{"formula": "Li₂SiS₃", "sg": "Imm2", "xc": "HSE06", "net magnetic moment μ [μB per atom]": 0.00}
{"formula": "Ti₂VO₆", "sg": "P4₂/m", "xc": "r²SCANh", "net magnetic moment μ [μB per atom]": 0.00}
{"formula": "ordered FeSe₁.₅S₀.₅", "sg": "P2₁", "xc": "r²SCAN+rVV10", "net magnetic moment μ [μB per atom]": 0.00}
{"formula": "Ni₁₁O₁₂", "sg": "P3₁12", "xc": "r²SCAN+U", "net magnetic moment μ [μB per atom]": 0.17}
{"formula": "AgCu₃Pd₂O₆", "sg": "Pmna", "xc": "r2SCAN", "remark": "the magnetic order is undecided", "net magnetic moment μ [μB per atom]": 0.08}
{"formula": "CoScI", "sg": "F-43m", "xc": "r2SCAN", "net magnetic moment μ [μB per atom]": 0.20}
{"formula": "Au₃Si₄P₄H", "sg": "P3m1", "xc": "r2SCAN", "net magnetic moment μ [μB per atom]": 0.00}
{"formula": "GeO₂", "sg": "I4/m", "xc": "HSE06", "net magnetic moment μ [μB per atom]": 0.00}
{"formula": "B₂O₃", "sg": "Ia-3", "xc": "r2SCAN", "net magnetic moment μ [μB per atom]": 0.00}
{"formula": "GeSiB₂As₄O₁₃", "sg": "P2₁", "xc": "HSE06", "net magnetic moment μ [μB per atom]": 0.00}
{"formula": "Sc₂Ti₃O₉", "sg": "C2/c", "xc": "r2SCAN", "net magnetic moment μ [μB per atom]": 0.00}
{"formula": "NaGaGe₃", "sg": "Pnma", "xc": "rev-vdW-DF2", "net magnetic moment μ [μB per atom]": 0.00}